Formula & Symmetry & Case & Method & Lattice thermal conductivity (a) [W/(m K)] & Lattice thermal conductivity (b) [W/(m K)] & Lattice thermal conductivity (c) [W/(m K)] \\
\hline
BiGa2S4 (bismuth gallium sulfide) & No. 126 & 300 K & r2SCAN meta-GGA & 3.2 & 3.2 & 7.4 \\